First-principles data

1. Bi3SbO7 (P-1), W on Sb's site, site 1a at 0 0 0, in the growth that favours it most: r²SCAN with HSE06 band edges E$_{form}$ at the VBM (q = +1) -1.91 eV, E$_{form}$ at the VBM (q = 0) 0.71 eV, E$_{form}$ at the VBM (q = -1) 3.64 eV
2. Ge3TeSe2 (P21/m), electrons: HSE06 with spin–orbit coupling peak relaxation-time-normalized power factor at 600 K with S at least 100 μV K⁻¹ in absolute value 34 ×10¹⁰ W/(m K² s)